* Ni$_5$Co$_2$ [C2/c]: r2SCAN meta-GGA electrons per atom (filled shells, Co 3d) 7.7, band centre from the Fermi level (filled shells, Co 3d) -3.06 eV, electrons per atom (filled shells, Ni 3d) 8.8, band centre from the Fermi level (filled shells, Ni 3d) -2.45 eV
* NaCeAu2P2 [P-3m1]: r2SCAN meta-GGA electrons per atom (filled shells, P 3p) 4.0, band centre from the Fermi level (filled shells, P 3p) -3.54 eV
* MnGeOS [Pbca]: r2SCAN meta-GGA electrons per atom (filled shells, O 2p) 5.0, band centre from the valence band top (filled shells, O 2p) -4.95 eV, electrons per atom (filled shells, S 3p) 4.8, band centre from the valence band top (filled shells, S 3p) -3.59 eV
* GaY$_8$P$_3$Se$_4$ [R$\bar{3}$m]: r2SCAN meta-GGA electrons per atom (filled shells, Y 4d) 2.0, electrons per atom (filled shells, Ga 4s) 1.2, band centre from the Fermi level (filled shells, Ga 4s) -6.11 eV, electrons per atom (filled shells, Ga 4p) 2.6, band centre from the Fermi level (filled shells, Ga 4p) -1.14 eV, electrons per atom (filled shells, P 3p) 4.0
* C$_{12}$H$_{21}$NO$_4$ [P1]: r²SCAN+rVV10 electrons per atom (filled shells, C 2p) 2.8, band centre from the valence band top (filled shells, C 2p) -4.25 eV, electrons per atom (filled shells, H 1s) 0.7, band centre from the valence band top (filled shells, H 1s) -4.93 eV, electrons per atom (filled shells, O 2p) 4.5, band centre from the valence band top (filled shells, O 2p) -3.54 eV
* MnNiCuS$_4$ [Imma]: r2SCAN meta-GGA electrons per atom (filled shells, Cu 3d) 9.6, band centre from the Fermi level (filled shells, Cu 3d) -2.71 eV, electrons per atom (filled shells, Ni 3d) 8.5, band centre from the Fermi level (filled shells, Ni 3d) -2.83 eV, electrons per atom (filled shells, Mn 3d) 5.3, band centre from the Fermi level (filled shells, Mn 3d) -3.73 eV
* Ru$_2$Sc$_5$ [C2/c]: r2SCAN meta-GGA electrons per atom (filled shells, Sc 3d) 1.8, band centre from the Fermi level (filled shells, Sc 3d) -1.81 eV, electrons per atom (filled shells, Ru 4d) 7.7, band centre from the Fermi level (filled shells, Ru 4d) -2.34 eV
* La$_4$SbSe$_2$S [Imma]: r²SCAN+rVV10 electrons per atom (filled shells, La 5d) 2.1, electrons per atom (filled shells, La 4f) 0.2, band centre from the Fermi level (filled shells, La 4f) -2.23 eV, electrons per atom (filled shells, Sb 5s) 1.4, band centre from the Fermi level (filled shells, Sb 5s) -9.38 eV, electrons per atom (filled shells, Sb 5p) 3.6